Calculated properties

an isolated Rh adatom at an Co-alloyed A-type step edge on Rh(111) (Co in alternate edge sites) was studied in transition-state theory on PBEsol (remark: the same calculation in r2SCAN+rVV10 missed its lab check on barriers; the added element's arrangement is assumed), where its ledge-diffusion hop rate per path along the step bottom at 25 °C equals 0.012 s⁻¹, its ledge-diffusion hop rate per path along the step bottom at 100 °C equals 11 s⁻¹, its ledge-diffusion hop rate per path along the step bottom at 250 °C equals 26000 s⁻¹ and its ledge-diffusion hop rate per path along the step bottom at 400 °C equals 1.9e+06 s⁻¹.

The etch step PF3(g) → F (on 1 Ge) + PF2 (on 1 Ge) (PF3 breaking its P-F bond) on bare p(2×2)-reconstructed Ge(100) surface (buckled dimers) (1.28 nm² slab model) was studied in r2SCAN+rVV10 (remark: not checked against measurements; a higher saddle may lie on the way), where its intrinsic activation barrier (referenced to the adsorbed reactants) equals 0.60 eV, its ETS (relative to separated reactants) equals -0.18 eV and its reverse activation barrier equals 0.41 eV.

Within r2SCAN+rVV10, one aluminum atom on free-standing graphene with a six-atom hole (one ring) whose 6 rim atoms each carry one fluorine atom (at the transition state for crossing the sheet) is found to have a deformation energy, E_def, of the 2D sheet of 2.10 eV.

Within transition-state theory on optB88-vdW//r2SCAN+rVV10, the reaction ZrCl4 → ZrCl3* + Cl* at a full inhibitor layer of (dimethylamino)trimethylsilane (bound by SiMe3(NMe2) → SiC5H14N* + ½ H2; 2.0 per nm²) on bare (110) face of tungsten (1.48 nm² surface unit cell, gas-phase pressure of 10 Pa) (remark: not checked against measurements; a higher saddle may lie on the way; an unconfirmed saddle; the inhibitors move aside, over an unknown barrier; with estimated vibrations) is found to have an activation energy for reaction out of the adsorbed state from the Arrhenius equation at 250 °C of 0.27 eV, a log10 of the rate constant from the adsorbed state in s⁻¹ at 250 °C of 10.5, a log10 of the reverse rate constant in s⁻¹ at 250 °C of 5.2 and a log10 of the one-way (forward) rate per site in s⁻¹ at 250 °C, with no reverse reaction of 4.2.

Within scalar-relativistic LDA, an isolated pair of neutral Ne and Pb atoms (lowest electronic state found, head-on collision, by centre-of-mass energy) (remark: not checked against measurements) is found to have a minimum internuclear distance at a collision energy of 300 eV of 0.767 Å, a minimum internuclear distance at a collision energy of 1000 eV of 0.539 Å and a minimum internuclear distance at a collision energy of 3000 eV of 0.3683 Å.

Within G0W0@r2SCAN + r2SCAN+rVV10 relaxation energies, Ru substituting for Mo in 2H-MoTe₂ (No. 194) (remark: less sure for a partly filled d or f shell; a lower state may be missing; not converged with the cell's size; not checked against measurements) is found to have an acceptor level (0/-) above Ev of 0.97 eV.

The reaction C4H7O* → C3H7* + CO* at a full inhibitor layer of butanoic acid (bound by nPrCOOH → C4H7O* + O* + ½ H2; 3.9 per nm²) on bare Mo(110) (1.54 nm² cell) was studied in transition-state theory on rev-vdW-DF2//r2SCAN+rVV10 (remark: r2SCAN+rVV10 missed its lab check on layers' densities and losses), where its forward activation energy from the Arrhenius equation at 250 °C equals 1.39 eV, its log10 of the forward reaction rate constant in s⁻¹, T = 250 °C equals -0.1 and its log10 of the one-way (forward) rate per site in s⁻¹ at 250 °C, with no reverse reaction equals -0.1.

Within rev-vdW-DF2, AlH₃Cl* → AlH₂Cl* + H* on Al/Co-terminated CoAl(110) (remark: this method puts whole depositions too far uphill) is found to have a reaction energy at infinite separation of the adsorbed species of -0.84 eV.

ZrO₂ (polar orthorhombic Pca2₁) doped with Gd on 12.5% of the cation sublattice and charge-balanced by vacancies on 3.12% of O sites (σ = 0, Zr₂₈Gd₄O₆₂ SQS (one configuration), monodomain, direction 1 = longest axis, direction 3 = +P defined from the fluorite structure) was studied in HSE (remark: not checked against measurements; a more distorted form of the stress-free polar phase is lower), where its elastic tensor component C11 equals 318 GPa, its elastic tensor component C22 equals 366 GPa, its elastic tensor component C33 equals 380 GPa, its elastic tensor component C23 equals 132 GPa, its elastic tensor component C13 equals 106 GPa and its elastic tensor component C12 equals 129 GPa.

Within ωB97M-V without VV10//ωB97X-D3(BJ), gaseous SnEt2Cl2 (name: dichlorodiethyltin) (remark: not checked against measurements) is found to have a static isotropic electronic polarizability α_iso of 17.5 Å³.

An O atom (of a hydroxyl; neighbours In at 2.21 Å (which has 6 O), In at 2.25 Å (5 O); H at 0.977 Å; 0.98 Å from the defect) at interstitial H (charge +1; as a hydroxyl; nearest metals Ga at 2.4 Å, In at 2.6 Å, In at 2.7 Å, In at 2.9 Å and In at 3.0 Å) in In-Ga-Zn oxide (amorphous, 1:2:1 metal atomic ratio) (spectral broadening 1 eV, measured ZnO peak used as the energy calibration standard) was studied in r2SCAN with a full core hole (remark: such values missed their lab check; a learned potential made the glass), where its oxygen K-edge photoabsorption onset (defined by σ reaching 0.25 Mb) equals 533.09 eV, its center of mass of the O K-edge XAS spectrum between 528 and 548 eV equals 539.13 eV, its position of the 1st of 3 absorption peaks at the O K edge equals 534.7 eV, its energy of the 2nd of 3 peaks in the O K-edge XANES equals 536.1 eV and its O K-edge absorption peak energy (3rd of 3 peaks) equals 538.6 eV.

gaseous Zr(SH)⁺ (triplet, cation of: (sulfanyl)zirconium) was studied in ωB97X-D3(BJ), where its ω_1 (harmonic, 3 modes in ascending order) equals 393 1/cm, its ω_2 (harmonic, 3 modes in ascending order) equals 510 1/cm and its ω_3 (harmonic, 3 modes in ascending order) equals 2621 1/cm.

Within HSE, the P-Ga pair (P_Si–Ga_Si) in alpha-quartz SiO₂ (No. 154) (charge -1, spin 1/2, about C1 symmetry, nucleus: Si with 4 O at 1.61 to 1.62 Å, 3.03 Å from the atom with the most spin) (remark: this charge is never the stable one; the isotropic part lacks core polarization) is found to have a smallest-magnitude principal value of the ²⁹Si hyperfine tensor of 0.45 MHz, an intermediate-magnitude principal value of the ²⁹Si hyperfine tensor of 3.59 MHz and a silicon-29 hyperfine interaction along the principal axis of strongest coupling of 4.41 MHz.

A Ga atom (neighbours O at 1.90, 1.91, 1.93, 1.95 and 1.96 Å; nearest metal Ga at 2.89 Å; 4.76 Å from the defect) at an O vacancy holding one H (charge 0; as H on metal; the missing O was bonded to 2 Ga and 1 Zn; nearest metals Ga at 1.9 Å, Ga at 2.0 Å, Zn at 2.3 Å, Ga at 3.2 Å and Ga at 3.3 Å) in amorphous gallium-zinc oxide (5:1 Ga:Zn) was studied in LAK on r2SCAN geometries (remark: not checked against measurements; a learned potential made the glass; it may ionize in a larger cell; the isotropic part lacks core polarization; this form is never the stable one in HSE06), where its A_iso(⁶⁹Ga) equals 47.3 MHz, its ⁶⁹Ga hyperfine tensor principal component with the smallest absolute value equals 46.3 MHz, its intermediate-magnitude principal component of the gallium-69 hyperfine interaction equals 46.8 MHz and its largest-magnitude principal component of the gallium-69 hyperfine interaction equals 48.6 MHz.

gallium arsenide (GaAs) (No. 216) (under uniaxial tension along [221], all other stress components relaxed) was studied in GGA-PBEsol (remark: the same calculation in r2SCAN missed its lab check), where its ideal tensile strength σ_ideal at the first Cauchy stress maximum equals 12.7 GPa.

A Ga atom (neighbours O at 1.83, 1.84 and 1.88 Å; H at 1.56 Å; nearest metal Ga at 2.96 Å; 1.56 Å from the defect) at interstitial H (charge -1; as H on metal; nearest metals Ga at 1.6 Å, Ga at 2.1 Å, Ga at 2.9 Å, Zn at 3.1 Å and Zn at 3.2 Å) in amorphous gallium-zinc oxide (2:1 Ga:Zn) was studied in LAK on r2SCAN geometries (remark: such values missed their lab check; a learned potential made the glass; usually not the lowest form at this charge; includes a lasting rearrangement of the glass), where its C_Q(⁷¹Ga) equals -13.8 MHz and its η (EFG) equals 0.43.